Zr in the symmetric tilt Σ3(112)/[1-10] GB of fcc Rh, areal solute density 1/0.71 nm⁻² / DFT-r2SCAN (remark: this method missed its lab check) / energy change on moving the solute from a substitutional site in bulk Rh to the most stable segregation site -0.36 eV
Si at the coincidence interface of Rh(111) with O-terminated α-quartz SiO2(0001), one solute atom per 0.81 nm², matched at 13:4 surface cells, rotated by 13.9°, SiO2 strained by -1.5% and -1.5% / DFT-PBEsol (remark: not checked against measurements; an idealized interface, with no sites tried inside the SiO2; may depend strongly on the coverage) / energy change on moving the solute from a substitutional site in bulk Rh to the most stable segregation site -2.79 eV
Sn at the coincidence interface of Rh(111) with N-terminated TiN(111), one solute atom per 1.00 nm², matched at 16:13 surface cells, rotated by 13.9°, TiN strained by -0.4% and -0.4% / DFT-PBEsol (remark: not checked against measurements; an idealized interface, with no sites tried inside the TiN) / energy change on moving the solute from a substitutional site in bulk Rh to the most stable segregation site -0.21 eV
W at the coincidence interface of Rh(111) with bcc Ta(110), 1 solute per 0.75 nm², 6:5 surface unit cell match, twist angle 19.5°, Ta strain -0.4% and -2.4% / DFT-PBEsol (remark: not checked against measurements; an idealized interface, with no sites tried inside the Ta) / energy change on moving the solute from a substitutional site in bulk Rh to the most stable segregation site 0.09 eV
Ta at the coherent interface of Rh(111) with Ru(0001), one solute atom per 0.75 nm², matched at 1:1 surface cells, rotated by 0°, Ru strained by -0.6% and -0.6% / DFT-PBEsol (remark: not checked against measurements; an idealized interface, with no sites tried inside the Ru) / energy change on moving the solute from a substitutional site in bulk Rh to the most stable segregation site 0.15 eV